Simulation summary

Within DFT-r2SCAN, L12 PdCu3 (space group Pm-3m) is found to have a bulk elastic modulus of 169 GPa. Within DFT-r2SCAN, Ti3RhC2 (space group P63/mmc) is found to have a bulk elastic modulus of 221 GPa.